Crystal; Case; Theory; Remark; C 1s core-electron binding energy (CEBE) from E_F on a scale anchored to one measured line [eV]
clean Ru(0001) surface; "C atom (bonded to 3 H and Hf; one of 2 alike) of intact adsorbed HfCp2Me2, surface concentration Γ = 0.99 nm⁻²"; r2SCAN ΔSCF on r2SCAN+rVV10 geometries; "its lab check passed, but had no case like this; at best metastable, as a reacted form is lower; the hole is probably overscreened in this small cell; a charge-transfer final state, so the main line may lie higher"; 283.61
pristine (001) facet of C54-type TiSi₂; "C atom (bonded to 3 H and C; one of 2 alike) of intact adsorbed AlMe2(OiPr), surface concentration Γ = 0.64 nm⁻²"; PBEsol ΔSCF on r2SCAN+rVV10 geometries; "its lab check passed, but had no case like this; the thin slab distorts; the surface is metastable, as it has a lower form; a bond of the surface opens"; 285.16
(111)-oriented CoSi₂ with a bare surface ending in the atomic planes Si, Co, Si; C atom (bonded to 3 H and C) of intact adsorbed Pt(MeCp)Me3, surface concentration Γ = 0.91 nm⁻²; RPBE ΔSCF on r2SCAN+rVV10 geometries; its lab check passed, but had no case like this; 285.26
bare Cu(111); "C atom (in C6H15InN; bonded to 2 H, C and In) of reacted (3-dimethylaminopropyl)dimethylindium (split into C6H15InN (on Cu) and CH3 (on Cu)), coverage 1.14 per nm²"; RPBE ΔSCF on r2SCAN+rVV10 geometries; "its lab check passed, but had no case like this; other products may be lower"; 283.66